bare (111)-oriented iridium surface, surface Ir atom (bonded to 9 Ir, and to Cl of the adsorbate; 0.1 Å above the adsorbate-free surface's top heavy atom; one of 2 alike) beside intact adsorbed HfCl4, coverage 0.98 × 10¹⁴ cm⁻² by r²SCAN ΔSCF on r²SCAN+rVV10 geometries (remark: its lab check passed, but had no case like this) -> iridium 4f7/2 electron binding energy below the Fermi level after calibration against a single experimental peak 60.57 eV, Ir 4f7/2 CLS relative to the substrate component -0.24 eV, initial-state Ir 4f7/2 chemical shift referenced to the substrate signal -0.27 eV, final-state (screening) contribution to the Ir 4f7/2 binding energy shift from the substrate line 0.03 eV
diffusion of the pair of substitutional S and a vacancy on Ni sites along the Σ3 (111)[1-10] symmetric tilt grain boundary in CsCl-type NiAl by RPBE (remark: not checked against measurements; a lower path may exist) -> activation energy for migration along [1-10] 1.81 eV, activation energy for migration along [11-2] 1.81 eV, migration barrier along the easiest direction, referenced to bulk -0.67 eV, migration barrier in the easiest direction minus the bulk's, plus the segregation energy -2.19 eV